DFT results

DFT (PBEsol) predicts that InGa₂N₃ (P3m1, No. 156) ([112̄0], [0001] shear strain component = +4.5%) has a mean distance to the nearest neighbour of 1.981 Å, a shortest distance from N to its first shell of neighbours of 1.923 Å and a longest distance from N to its first shell of neighbours of 2.175 Å.
DFT (PBEsol) predicts that Ti2WNiSi4 (Pm) (+2.4% biaxial strain in the (001) plane, other dimensions held) has a mean distance to the nearest neighbour of 2.419 Å, a shortest distance from W to its first shell of neighbours of 2.591 Å and a longest distance from W to its first shell of neighbours of 3.266 Å.
DFT (PBEsol) predicts that K₂TaNbO₆ (P4/mmm, No. 123) ([001], [100] shear strain component = +5.4%) has a mean distance to the nearest neighbour of 2.142 Å, a shortest distance from O to its first shell of neighbours of 1.992 Å and a longest distance from O to its first shell of neighbours of 1.997 Å.
r2SCAN meta-GGA predicts that α-Cr₂O₃ (+2% biaxial strain in (101̄0), no Poisson relaxation) has a mean distance to the nearest neighbour of 1.991 Å, a shortest distance from O to its first shell of neighbours of 1.990 Å and a longest distance from O to its first shell of neighbours of 2.043 Å.
DFT (PBEsol) predicts that PdNiGeSi (Pm) (+2.4% uniaxial strain along [100], other dimensions held) has a mean distance to the nearest neighbour of 2.369 Å, a shortest distance from Ge to its first shell of neighbours of 2.407 Å and a longest distance from Ge to its first shell of neighbours of 2.843 Å.
DFT (PBEsol) gives hexagonal Sm₂O₃ (P3̄m1, No. 164) (using the Nd₂O₃ cell parameters) a mean distance to the nearest neighbour of 2.338 Å and a mean distance from the Sm site to its 7 nearest neighbours of 2.429 Å.
r2SCAN meta-GGA predicts that La4LuSc3O12 (P-1) (+1.5% shear strain between [010] and [100]) has a mean distance to the nearest neighbour of 2.166 Å, a shortest distance from Sc to its first shell of neighbours of 2.082 Å and a longest distance from Sc to its first shell of neighbours of 2.154 Å.
DFT (PBE) predicts that MgZnO₂ (P3m1, No. 156) ([11̄00], [112̄0] shear strain component = +4.5%) has a mean distance to the nearest neighbour of 1.994 Å, a shortest distance from Zn to its first shell of neighbours of 2.005 Å and a longest distance from Zn to its first shell of neighbours of 2.008 Å.
DFT (PBEsol) gives hcp Mg (-2.4% biaxial strain in (112̄0), no Poisson relaxation) a mean distance to the nearest neighbour of 3.097 Å, a shortest distance from Mg to its first shell of neighbours of 3.097 Å and a longest distance from Mg to its first shell of neighbours of 3.175 Å.
DFT (PBE) predicts that LiInS₂ (Pna2₁, No. 33) ([100], [010] shear strain component = +0.75%) has a mean distance to the nearest neighbour of 2.465 Å, a shortest distance from S to its first shell of neighbours of 2.453 Å and a longest distance from S to its first shell of neighbours of 2.502 Å.
r2SCAN meta-GGA predicts that Sn₂Sb₂Se₅ (Cm, No. 8) (-3% [100] uniaxial strain, lateral dimensions fixed) has a mean distance to the nearest neighbour of 2.753 Å, a shortest distance from Se to its first shell of neighbours of 2.664 Å and a longest distance from Se to its first shell of neighbours of 3.181 Å.
DFT (PBE) gives ZrWCB (R3m, No. 160) ([0001], [11̄00] shear strain component = +2.25%) a mean distance to the nearest neighbour of 2.230 Å, a shortest distance from W to its first shell of neighbours of 2.194 Å and a longest distance from W to its first shell of neighbours of 2.255 Å.
DFT (PBEsol) predicts that GaAl₂Bi₃ (P3m1, No. 156) (using the GaAl₂Sb₃ cell parameters) has a mean distance to the nearest neighbour of 2.661 Å and a mean distance from the Bi site to its 4 nearest neighbours of 2.663 Å.
DFT (PBE) predicts that H₄MnO₂BrCl (Cm, No. 8) (+1.5% [010] uniaxial strain, lateral dimensions fixed) has a mean distance to the nearest neighbour of 1.420 Å, a shortest distance from O to its first shell of neighbours of 0.991 Å and a longest distance from O to its first shell of neighbours of 0.996 Å.
DFT (PBEsol) predicts that Ni₃GeSi (Cmcm, No. 63) ([001], [100] shear strain component = +1.5%) has a mean distance to the nearest neighbour of 2.316 Å, a shortest distance from Ni to its first shell of neighbours of 2.295 Å and a longest distance from Ni to its first shell of neighbours of 2.631 Å.
DFT (PBE) predicts that Zn₂SSe (P3m1, No. 156) (+2% biaxial strain in (0001), no Poisson relaxation) has a mean distance to the nearest neighbour of 2.418 Å, a shortest distance from Zn to its first shell of neighbours of 2.370 Å and a longest distance from Zn to its first shell of neighbours of 2.502 Å.